AlCl3, sheet | BLYP | electron affinity: 2.51 eV
B2NP in P3m1, (11-20) surface, 5.8 Å film | HSE06@PBE | electron affinity: 4.09 eV
HfTiS4 in C2/c, 2D form, 1 layer | r2SCAN+D3(BJ) | electron affinity: 5.56 eV
BiSbTe3 in C2/m, sheet, 2 layers | PBE+D3(BJ) | electron affinity: 4.35 eV
ScAlO3 in C2/m, (001) surface, 12.8 Å film | PBEsol | electron affinity: 2.31 eV
MgHg4Te5 in I-4m2, (100) surface, 9.2 Å film | r2SCAN+rVV10 | electron affinity: 4.19 eV
YSc2N3 in Immm, (010) surface, 9.4 Å film | HSE06 | electron affinity: 2.70 eV
wurtzite GaP, (10-10) surface, 16.6 Å film | PBEsol+SOC | electron affinity: 3.91 eV [observed: GaP (F-43m): electron affinity 4 eV (300 K)]
CsSbF6 in R-3, (11-20) surface, 11.3 Å film | HSE06@PBE | electron affinity: 3.46 eV
orthorhombic tridymite (SiO2) in C222_1, (110) surface, 4.4 Å film | PBEsol | electron affinity: 2.81 eV [observed: SiO2 (phase not stated): electron affinity 0.9 eV]
rutile GeO2 in P4_2/mnm, (100) surface, 8.9 Å film | PBEsol | electron affinity: 6.21 eV
cuprite (Cu2O), (111) surface, 9.9 Å film | PBE | electron affinity: 4.30 eV [observed: Cu2O (cuprite, Pn-3m): electron affinity 3.1 eV (300 K, approximate value)]
BeCd4Se2Te3 in Cm, (010) surface, 4.3 Å film | LAK | electron affinity: 3.30 eV
MgSiO3 in C2/m, (100) surface, 10.3 Å film | PBE | electron affinity: 3.26 eV
Pb4S2SeTe in R3m, (11-20) surface, 8.8 Å film | PBE | electron affinity: 3.46 eV
1T-PtSe2, 2D form, 1 layer | PBEsol | electron affinity: 4.30 eV
In4AlP5 in R3m, (11-20) surface, 4.1 Å film | LDA | electron affinity: 3.92 eV
Ga4SeS3 in Cm, 2D form, 2 layers | PBEsol+D3 (remark: doubtful) | electron affinity: 3.76 eV
Zn4S3Se in P3m1, (11-20) surface, 5.7 Å film | HSE06@PBE | electron affinity: 2.99 eV
Cs2ZrI6 in Fm-3m, (111) surface, 13.3 Å film | PBE | electron affinity: 3.63 eV
MoSSe, sheet | LDA | electron affinity: 4.38 eV
Si, (110) surface, 3.9 Å film, hydrogen-capped | HSE06@PBE | electron affinity: 2.67 eV
In2GaSb3 in Imm2, (010) surface, 13.5 Å film | PBE+D3 | electron affinity: 4.14 eV
Sc2TiSiO7 in Cm, (010) surface, 12.9 Å film | PBE | electron affinity: 2.32 eV
α-PbF2 in Pnma, (010) surface, 7.7 Å film | revTPSS | electron affinity: 1.96 eV
InGa2N3 in Cmc2_1, (100) surface, 14.9 Å film | revPBE+D3(BJ) | electron affinity: 4.71 eV
TeO3 in Pnma, (100) surface, 10.6 Å film | PBE | electron affinity: 8.41 eV
diamond (C), (111) surface, 10.3 Å film, hydrogen-capped | r2SCAN | electron affinity: 0.44 eV
CdI2-type SnSe2, 2D form, 1 layer | vdW-DF-cx | electron affinity: 5.30 eV [observed: SnSe2 (P-3m1): electron affinity 5.18 eV (n-type)]
CuPt-ordered Ga2PAs, (11-20) surface, 7.8 Å film | LDA | electron affinity: 4.35 eV
PbSn3O4 in Pmm2, sheet, 2 layers | HSE06 (remark: doubtful) | electron affinity: 3.67 eV
rock-salt MgS in Fm-3m, (001) surface, 5.2 Å film | RPBE+D3 | electron affinity: 2.28 eV